Calculated properties

We ran r2SCAN-D4//ωB97X-D3(BJ) on the gas-phase dissociative electron attachment e⁻ + n-C3F7OCF=CF2 → CF2CFOCF2CF2 + CF3⁻ (parent molecule: perfluoro(propyl vinyl ether)) (remark: not checked against measurements) and found that its thermodynamic threshold energy at 0 K is 2.08 eV. We ran B2GP-PLYP-D3(BJ)//ωB97X-D3(BJ) on dissociative electron attachment to gas-phase MoO2Cl yielding MoO2⁻ + Cl (remark: not checked against measurements) and found that its thermodynamic threshold energy at 0 K is 2.75 eV.